First-principles data

Au1 Ca8 Gd15 O32 [C2/m, monoclinic] by r²SCAN -> formation energy from the elements -3.33 eV/atom
Al1 Cu1 [P2₁3, cubic], (210) surface plane by r²SCAN -> surface energy σ 1.03 J m⁻²
Ta2WC3 [P63mc], (20-21) surface by r²SCAN -> surface energy σ 3.03 J m⁻²
Ca6 Hf1 O8 [Fm3̄m, cubic] by r²SCAN -> average volume per atom 14.4 Å³ per atom